r2SCAN + Boltzmann transport predicts that NiAs-type CuSn (remark: this method missed its lab check) has an a-axis electron mean free path at 295 K, ρλ/ρ$_{ph}$ of 16.3 nm, an EMFP at 295 K, ∥ c (ρλ product / phonon-limited resistivity) of 14.4 nm, a current-weighted electron mean free path along the a axis at 295 K of 16.8 nm and a λ$_e$ along c (current-weighted, T = 295 K) of 15.9 nm.
r2SCAN + Boltzmann transport gives LuRu (space group Pm-3m) (remark: this method missed its lab check) a phonon-limited electron mean free path at 295 K, calculated as ρλ divided by the phonon-limited resistivity of 10.1 nm and an electronic mean free path at 295 K, weighted by contribution to the current of 11.7 nm.
PBEsol + Boltzmann transport gives NiSi (space group Pmmn, no. 59) (a < b setting) (remark: the same calculation in r2SCAN missed its lab check) an a-axis electron mean free path at 295 K, ρλ/ρ$_{ph}$ of 12.3 nm, a phonon-limited electron mean free path at 295 K along the b axis, calculated as ρλ divided by the phonon-limited resistivity of 14.2 nm, an EMFP at 295 K, ∥ c (ρλ product / phonon-limited resistivity) of 15.7 nm, a current-weighted electron mean free path along the a axis at 295 K of 13.8 nm, a current-weighted electron MFP along b at 295 K of 15.8 nm and a λ$_e$ along c (current-weighted, T = 295 K) of 16.8 nm.
RPBE + Boltzmann transport predicts that B19 WIr (space group Pmma) (remark: the same calculation in r2SCAN missed its lab check) has an a-axis electron mean free path at 295 K, ρλ/ρ$_{ph}$ of 5.92 nm, a phonon-limited electron mean free path at 295 K along the b axis, calculated as ρλ divided by the phonon-limited resistivity of 6.00 nm, an EMFP at 295 K, ∥ c (ρλ product / phonon-limited resistivity) of 7.83 nm, a current-weighted electron mean free path along the a axis at 295 K of 7.22 nm, a current-weighted electron MFP along b at 295 K of 7.09 nm and a λ$_e$ along c (current-weighted, T = 295 K) of 8.72 nm.
r2SCAN + Boltzmann transport predicts that TiB (space group Pnma, no. 62) (remark: this method missed its lab check) has an a-axis electron mean free path at 295 K, ρλ/ρ$_{ph}$ of 7.43 nm, a phonon-limited electron mean free path at 295 K along the b axis, calculated as ρλ divided by the phonon-limited resistivity of 6.18 nm, an EMFP at 295 K, ∥ c (ρλ product / phonon-limited resistivity) of 7.29 nm, a current-weighted electron mean free path along the a axis at 295 K of 7.47 nm, a current-weighted electron MFP along b at 295 K of 6.99 nm and a λ$_e$ along c (current-weighted, T = 295 K) of 7.52 nm.
r2SCAN + spin-orbit coupling + Boltzmann transport predicts that B2 PdAl (space group Pm$\bar{3}$m, no. 221) (remark: the same calculation in r2SCAN missed its lab check) has a phonon-limited electron mean free path at 295 K, calculated as ρλ divided by the phonon-limited resistivity of 10.9 nm and an electronic mean free path at 295 K, weighted by contribution to the current of 14.4 nm.
r2SCAN + Boltzmann transport predicts that Heusler MgNi2In (space group Fm-3m) (remark: this method missed its lab check) has a phonon-limited electron mean free path at 295 K, calculated as ρλ divided by the phonon-limited resistivity of 11.9 nm and an electronic mean free path at 295 K, weighted by contribution to the current of 15.9 nm.
r2SCAN + Boltzmann transport gives Li2PdAl (space group F-43m) (remark: this method missed its lab check) a phonon-limited electron mean free path at 295 K, calculated as ρλ divided by the phonon-limited resistivity of 11.0 nm and an electronic mean free path at 295 K, weighted by contribution to the current of 11.7 nm.